Task: estimate the TM result for a (001)-oriented film of Ge3 Te4 (≈12 Å thick, Te → Se substitution at the outermost Te sites).
Answer: work function 5.0 eV

Q: What does PBEsol give for the Co2 Ge2 Y1(100) surface (P4/nmm, tetragonal) (slab thickness = 4.0 Å) (remark: doubtful)?
A: The electronic density of states near the Fermi level (within about 0.2 eV) is 0.960 states/eV per atom.

Task: estimate the vdW-DF3-opt2 result for the Cs1 Ga1 H4(100) surface (Pnma, orthorhombic) (slab thickness = 14.8 Å).
Answer: ionization energy 6.2 eV

Q: What does r2SCAN give for ordered In0.2Ga0.8As0.4Sb0.6 (R3m, rhombohedral)?
A: The lattice parameter a is 4.271 Å and the c-axis length is 52.31 Å.

Task: estimate the rVV10 result for the Ge3 Pt1 Sr1(100) surface (I4mm, tetragonal) (slab thickness = 6.7 Å).
Answer: work function 4.1 eV

Q: What does r2SCAN give for the (110) surface of CaZnSn (F-43m) (11.7 Å film)?
A: The work function is 3.5 eV.

Task: estimate the PBEsol result for the (001) surface of SrMg2Pt (Cmcm) (16.2 Å film).
Answer: electronic density of states near the Fermi level (within about 0.2 eV) 0.538 states/eV per atom

Task: estimate the PBEsol result for a Ge-on-Te substitution (GeTe) in NiAs-type magnesium telluride (P6_3/mmc, hexagonal) (4.17% Ge substitution).
Answer: cell spin magnetic moment 2 μ_B and maximum site-projected spin moment 0.634 μ_B

Q: What does HSE06 give for a Re-on-Si substitution (ReSi) (site 1 of 2) in silica (Ibam, orthorhombic) (1 in every 12 substituted) (remark: doubtful: two programs disagree under PBEsol)?
A: The maximum site-projected spin moment is 0.532 μ_B.

Q: What does LDA give for AgNCO (P21/m)?
A: The calculated energy gap is 3.0 eV.

Task: estimate the r2SCAN result for a Sn-on-P substitution (SnP) (next to 1 Al and 3 Ga) in ordered Ga3.5Al0.5N3P (P3m1, trigonal) (1 in every 8 substituted).
Answer: lattice parameter a 3.297 Å, c-axis length 22.55 Å, mean dopant–neighbour distance over the 4 closest atoms 2.637 Å and relative change in volume per atom 0.394 %

Q: What does mBEEF give for a neutral Te vacancy (VTe) (site 1 of 3) in Te8 Ti5 (C2/m, monoclinic) (26-atom supercell, Te-rich conditions) (remark: doubtful: it includes the strain energy of another functional's geometry)?
A: The E_form is 2.6 eV.